First-principles data

Crystal & Case & Functional & Remark & ETS − E(separately adsorbed products) [eV] \\
\hline
reaction AlH(CH3)2* → AlH(CH3)* + CH3* on the Al/Ni termination of NiAl(110) precovered by Cp at 3.7 per nm² & 1.64 nm² cell & RPBE//rev-vdW-DF2 & the barrier may be far too high, as the path may not begin at the reactant's lowest pose & 0.48 \\